DFT results

We ran r2SCAN+rVV10 on Rb₂AgBr₃Cl in Amm2 and found that its m*h,b is 1.3 m_e and its effective hole mass along the crystallographic c axis is 2.4 m_e.
When AgCu₂F₈ in I222 is calculated with r2SCAN, the effective hole mass parallel to a is 7.2 m_e, the effective hole mass along the crystallographic c axis is 14 m_e and the m*h,b is 28 m_e.
When Cs2KAgO2 in Pnnm is calculated with r2SCAN+rVV10, the effective hole mass along the crystallographic c axis is 4.2 m_e, the effective hole mass parallel to a is 5.5 m_e and the m*h,b is 5.7 m_e.
When NaPuSn₂Te₄ in P2/m is calculated with r2SCAN+rVV10, the [10−1] hole mass is 0.41 m_e, the hole mass 3° off [101] is 0.74 m_e and the m*h,b is 0.99 m_e.
We ran r2SCAN on La2OS2 in Pnma and found that its effective hole mass along the crystallographic c axis is 0.78 m_e, its effective hole mass parallel to a is 1.3 m_e and its m*h,b is 3.0 m_e.
We ran r2SCAN+rVV10 on SrY₂S₄ in Cmcm and found that its effective hole mass along the crystallographic c axis is 0.52 m_e, its m*h,b is 2.1 m_e and its effective hole mass parallel to a is 3.1 m_e.
We ran r2SCAN+rVV10 on Tl₂Hg₃S₄ in C2/c and found that its mh at 5° to [001] is 0.87 m_e, its m*h,b is 0.96 m_e and its valence-band hole effective mass at an angle of 5° to the reciprocal axis a* is 1.2 m_e.
When CaPdO3 in Cmcm is calculated with r2SCAN, the effective hole mass along the crystallographic c axis is 1.1 m_e and the effective hole mass parallel to a is 3.2 m_e.
When Mn₈O₂₁ in P-1 is calculated with r2SCAN+U, the hole mass 19° off [1−11] is 1.8 m_e and the hole mass 24° off [11−1] is 4.0 m_e.
When KLi₃B₄O₈ in R-3 is calculated with r2SCAN, the hole eff. mass (ab plane) is 17 m_e and the effective hole mass along the crystallographic c axis is 7.7 m_e.
We ran r2SCAN on Ba₂TiO₄ in P2₁/c and found that its m*h,b is 2.4 m_e, its valence-band hole effective mass at an angle of 23° to the reciprocal axis a* is 2.7 m_e and its mh at 23° to [001] is 12 m_e.
We ran r2SCAN on La₅Ge₃N₉ in Aea2 and found that its m*h,b is 1.6 m_e, its effective hole mass along the crystallographic c axis is 2.1 m_e and its effective hole mass parallel to a is 2.5 m_e.
We ran r2SCAN on Bi3In5S12 in C2/m and found that its m*h,b is 1.7 m_e, its mh at 2° to the (001) plane normal is 2.5 m_e and its hole mass 2° off the a-axis is 12 m_e.
We ran r2SCAN on SrGa₂O₄ in P2₁ and found that its hole mass 2° off [10−1] is 4.4 m_e, its hole mass 28° off [101] is 8.0 m_e and its m*h,b is 8.6 m_e.
We ran r2SCAN+rVV10 on C₁₀H₁₀AgBF₄N₄S in P2₁2₁2 and found that its m*h,b is 10 m_e, its effective hole mass parallel to a is 12 m_e and its effective hole mass along the crystallographic c axis is 21 m_e.
We ran r2SCAN+rVV10 on C₁₁H₁₈N₂Sn in P-1 and found that its hole mass 2° off [1−1−1] is 2.8 m_e and its hole mass 11° off [01−1] is 44 m_e.
We ran r2SCAN+rVV10 on CsHg₂InCl₄ in P1 and found that its hole mass 6° off the a-axis is 0.51 m_e, its mh at 18° to the (001) plane normal is 2.7 m_e and its effective hole mass along a direction 20 degrees from the crystallographic b axis is 8.1 m_e.
When V₄O₉ in C2/m is calculated with r2SCAN+U, the effective hole mass parallel to a is 3.4 m_e and the m*h,b is 19 m_e.
When Ba₃SrSn₂ in Ibam is calculated with r2SCAN, the effective hole mass parallel to a is 0.29 m_e, the effective hole mass along the crystallographic c axis is 0.32 m_e and the m*h,b is 1.1 m_e.
We ran r2SCAN on Cs₂Pb(CO₃)₂ in R-3m and found that its hole eff. mass (ab plane) is 2.4 m_e.
We ran r2SCAN on Mn3Sc3Se8 in R-3m and found that its hole eff. mass (ab plane) is 1.5 m_e and its effective hole mass along the crystallographic c axis is 1.2 m_e.
When Li₂AgRhBr₆ in R3 is calculated with r2SCAN, the hole eff. mass (ab plane) is 5.7 m_e and the effective hole mass along the crystallographic c axis is 9.6 m_e.
We ran r2SCAN on Hg2PdNpO6 in C2/m and found that its m*h,b is 1.5 m_e, its mh at 3° to [001] is 2.1 m_e and its valence-band hole effective mass at an angle of 3° to the reciprocal axis a* is 28 m_e.
When KSrMnBr₅ in C2/c is calculated with r2SCAN+U+rVV10, the hole mass 4° off [101] is 2.0 m_e, the hole mass 2° off [10−1] is 3.9 m_e and the m*h,b is 4.0 m_e.